DFT results

## CoPdSn6 [R-3]
optPBE-vdW results
density of states within about 0.2 eV of the Fermi level: 0.675 states/eV per atom

## V$_7$Ir [I4/mmm]
PBEsol results
density of states within about 0.2 eV of the Fermi level: 0.864 states/eV per atom
shear modulus (Hill average): 81.34 GPa
Young's modulus (Hill average): 218.1 GPa
elastic constant C11: 328.7 GPa
elastic constant C12: 197.8 GPa
elastic constant C13: 158.8 GPa

## Zr$_4$HgC$_2$Bi [P$\bar{6}$m2]
vdW-DF-cx results
density of states within about 0.2 eV of the Fermi level: 0.530 states/eV per atom

## MgGe$_2$ [R$\bar{3}$m]
HSE06 results
density of states within about 0.2 eV of the Fermi level: 0.222 states/eV per atom
mean Fermi velocity: 8.406 10⁵ m/s